Calculated properties

compound & space group & system & functional & remark & result \\
\hline
Ag7Cu2 & C2/m & neutral B interstitial, 36-atom cell & vdW-DF2 & - & electronic density of states near the Fermi level (within about 0.4 eV) 0.267 states/eV per atom \\
PdV2 & Fd-3m & neutral N in an interstitial position (N_i), 24-atom supercell & r²SCAN & - & electronic density of states near the Fermi level (within about 0.4 eV) 0.864 states/eV per atom \\
Sr2Ga2Al & C2/m & - & HSE03 & - & electronic density of states near the Fermi level (within about 0.4 eV) 0.432 states/eV per atom \\
C3N4Zr7 & C2/m & B-on-N substitution (BN) (site 1 of 2), substitution level 1/12 & HSE & - & electronic density of states near the Fermi level (within about 0.4 eV) 0.202 states/eV per atom \\
YSi2 & P6/mmm & Sn substituting for Y, 1 in 8 & GGA-PBEsol & - & electronic density of states near the Fermi level (within about 0.4 eV) 0.489 states/eV per atom \\
Mo2Nb2S3Se5 & Cm & As-on-Se substitution (AsSe) (site 1 of 5), substitution level 1/15 & TM & - & electronic density of states near the Fermi level (within about 0.4 eV) 0.469 states/eV per atom \\
Sr4CaB3N6 & Im-3m & C substituting for N, 1 in 12 & r²SCAN & - & electronic density of states near the Fermi level (within about 0.4 eV) 0.319 states/eV per atom \\
C2HfNb2 & C2/m & vanadium-on-Nb substitution, substitution level 1/14 & GGA-PBEsol & - & electronic density of states near the Fermi level (within about 0.4 eV) 0.342 states/eV per atom \\
CuTe2Zr6 & P31m & Cl-on-Te substitution (ClTe), substitution level 1/12 & r²SCAN & - & electronic density of states near the Fermi level (within about 0.4 eV) 0.617 states/eV per atom \\
YScPd & Pnma & Co substituting for Pd, 1 in 8 & GGA-PBEsol & - & electronic density of states near the Fermi level (within about 0.4 eV) 1.071 states/eV per atom \\
Cr3Au5 & Cmmm & - & MS0 & not the ground state & electronic density of states near the Fermi level (within about 0.4 eV) 0.622 states/eV per atom; spin polarization P close to the Fermi level 44.93 %; maximum local spin moment 3.839 Bohr magnetons \\
Cu2RhSc & P4/mmm & - & GGA-PBEsol & - & electronic density of states near the Fermi level (within about 0.4 eV) 0.212 states/eV per atom \\
Ge4Sn3 & P-1 & neutral vacant Sn site (VSn) (site 3 of 3), 28-atom supercell & r2SCAN+SOC & - & electronic density of states near the Fermi level (within about 0.4 eV) 0.227 states/eV per atom \\
AlN2Ti & I-42d & neutral antisite Ti on the Al sublattice (TiAl), 32-atom supercell & r²SCAN & - & electronic density of states near the Fermi level (within about 0.4 eV) 0.415 states/eV per atom \\
Cu3MoTe4 & P-43m & Se-on-Te substitution (SeTe), substitution level 1/16 & DFT-LDA & - & electronic density of states near the Fermi level (within about 0.4 eV) 0.708 states/eV per atom \\
CaCo2NSi2 & I4/mmm & - & HSE & - & electronic density of states near the Fermi level (within about 0.4 eV) 0.371 states/eV per atom \\
ZrTa2WC4 & I-4m2 & - & r²SCAN & - & electronic density of states near the Fermi level (within about 0.4 eV) 0.349 states/eV per atom \\
β-Ge2Mo & - & Al-on-Ge substitution (AlGe), substitution level 1/18 & r²SCAN & - & electronic density of states near the Fermi level (within about 0.4 eV) 0.246 states/eV per atom \\
FeIrV6 & Pm-3 & neutral antisite Ir on the Fe sublattice (Ir_Fe), 32-atom supercell & r²SCAN & - & electronic density of states near the Fermi level (within about 0.4 eV) 0.689 states/eV per atom \\
Hf4NbCN4 & Cm & neutral O interstitial, 30-atom cell & r2SCAN+rVV10 & - & electronic density of states near the Fermi level (within about 0.4 eV) 0.248 states/eV per atom \\
HfTi3N & Amm2 & - & GGA-PBEsol & - & electronic density of states near the Fermi level (within about 0.4 eV) 0.921 states/eV per atom; maximum zone-centre vibrational frequency of the computational cell 573.2 1/cm \\
A15 AuTa3 & - & Mn-on-Ta substitution (MnTa), substitution level 1/24 & r²SCAN & - & electronic density of states near the Fermi level (within about 0.4 eV) 0.973 states/eV per atom; spin polarization P close to the Fermi level -1.44 %; net magnetic moment of the simulation cell (spin only) 5.271 Bohr magnetons; maximum local spin moment 3.671 Bohr magnetons \\
AuNi4Sc & F-43m & - & HSE & - & electronic density of states near the Fermi level (within about 0.4 eV) 0.496 states/eV per atom \\
Mn3Au4 & I4/mmm & V substituting for Mn (14-fold site), 1 in 15 & mBEEF & not the ground state & electronic density of states near the Fermi level (within about 0.4 eV) 0.509 states/eV per atom; spin polarization P close to the Fermi level -35.21 %; net magnetic moment of the simulation cell (spin only) 60.47 Bohr magnetons; maximum local spin moment 4.117 Bohr magnetons \\
Ga4La3Y & P4/mmm & neutral C in an interstitial position (C_i), 32-atom supercell & r2SCAN+SOC & - & electronic density of states near the Fermi level (within about 0.4 eV) 0.557 states/eV per atom \\
AlCu2Ta & P4mm & neutral vacant Al site (VAl), 32-atom supercell & r2SCAN+SOC & - & electronic density of states near the Fermi level (within about 0.4 eV) 0.447 states/eV per atom \\
Ga2RhRu & P4/mmm & neutral antisite Rh on the Ga sublattice (RhGa), 32-atom supercell & r2SCAN+SOC & - & electronic density of states near the Fermi level (within about 0.4 eV) 0.438 states/eV per atom \\
Ni2SbSn & P-6m2 & neutral vacant Sb site (VSb), 32-atom supercell & GGA-PBEsol & - & electronic density of states near the Fermi level (within about 0.4 eV) 0.525 states/eV per atom \\
AuCuAg2 & P4/mmm & - & HSE & - & electronic density of states near the Fermi level (within about 0.4 eV) 0.233 states/eV per atom \\
MgRh2Si & P4/mmm & neutral Rh-on-Mg antisite, 32-atom cell & r²SCAN & - & electronic density of states near the Fermi level (within about 0.4 eV) 0.362 states/eV per atom \\
Ti4C3S & P63/mmc & F substituting for C (site 2 of 2), 5.56% F & r2SCAN+rVV10 & - & electronic density of states near the Fermi level (within about 0.4 eV) 0.331 states/eV per atom \\
CoCuPdSn & P3m1 & - & HSE & - & electronic density of states near the Fermi level (within about 0.4 eV) 0.375 states/eV per atom \\